r²SCAN+rVV10 gives BaZn$_2$Sb$_2$ in #62 a vibrational contribution to the free energy at 50 K of 19 meV/atom, a vibrational contribution to the free energy at 100 K of 12 meV/atom, a vibrational contribution to the free energy at 200 K of -16 meV/atom, a vibrational contribution to the free energy at 298 K of -56 meV/atom, a vibrational contribution to the free energy at 600 K of -224 meV/atom and a vibrational contribution to the free energy at 1000 K of -505 meV/atom. r2SCAN meta-GGA predicts that Y$_3$AgO$_6$ in #2 has a vibrational contribution to the free energy at 50 K of 60 meV/atom, a vibrational contribution to the free energy at 100 K of 58 meV/atom, a vibrational contribution to the free energy at 200 K of 49 meV/atom, a vibrational contribution to the free energy at 298 K of 32 meV/atom, a vibrational contribution to the free energy at 600 K of -59 meV/atom and a vibrational contribution to the free energy at 1000 K of -235 meV/atom. r²SCAN+rVV10 gives Bi$_2$OF$_4$ in #15 a vibrational contribution to the free energy at 50 K of 42 meV/atom, a vibrational contribution to the free energy at 100 K of 39 meV/atom, a vibrational contribution to the free energy at 200 K of 23 meV/atom, a vibrational contribution to the free energy at 298 K of -3 meV/atom, a vibrational contribution to the free energy at 600 K of -121 meV/atom and a vibrational contribution to the free energy at 1000 K of -337 meV/atom. r²SCAN+U gives BaMo$_2$O$_2$(P$_2$O$_7$)$_2$ in #14 a vibrational contribution to the free energy at 50 K of 91 meV/atom, a vibrational contribution to the free energy at 100 K of 90 meV/atom, a vibrational contribution to the free energy at 200 K of 81 meV/atom, a vibrational contribution to the free energy at 298 K of 65 meV/atom, a vibrational contribution to the free energy at 600 K of -13 meV/atom and a vibrational contribution to the free energy at 1000 K of -167 meV/atom. r2SCAN meta-GGA gives RbSm(CO$_3$)$_2$ in #15 a vibrational contribution to the free energy at 50 K of 96 meV/atom, a vibrational contribution to the free energy at 100 K of 93 meV/atom, a vibrational contribution to the free energy at 200 K of 81 meV/atom, a vibrational contribution to the free energy at 298 K of 62 meV/atom, a vibrational contribution to the free energy at 600 K of -28 meV/atom and a vibrational contribution to the free energy at 1000 K of -197 meV/atom. r2SCAN meta-GGA gives Li$_2$MnSnS$_4$ in #7 a vibrational contribution to the free energy at 50 K of 43 meV/atom, a vibrational contribution to the free energy at 100 K of 40 meV/atom, a vibrational contribution to the free energy at 200 K of 25 meV/atom, a vibrational contribution to the free energy at 298 K of 1 meV/atom, a vibrational contribution to the free energy at 600 K of -115 meV/atom and a vibrational contribution to the free energy at 1000 K of -326 meV/atom. r2SCAN meta-GGA predicts that CoRu$_3$ in #187 has a vibrational contribution to the free energy at 50 K of 36 meV/atom, a vibrational contribution to the free energy at 100 K of 34 meV/atom, a vibrational contribution to the free energy at 200 K of 20 meV/atom, a vibrational contribution to the free energy at 298 K of -5 meV/atom, a vibrational contribution to the free energy at 600 K of -123 meV/atom and a vibrational contribution to the free energy at 1000 K of -339 meV/atom. r2SCAN meta-GGA predicts that TbOCl in P4/nmm has a vibrational contribution to the free energy at 50 K of 46 meV/atom, a vibrational contribution to the free energy at 100 K of 43 meV/atom, a vibrational contribution to the free energy at 200 K of 28 meV/atom, a vibrational contribution to the free energy at 298 K of 4 meV/atom, a vibrational contribution to the free energy at 600 K of -109 meV/atom and a vibrational contribution to the free energy at 1000 K of -318 meV/atom.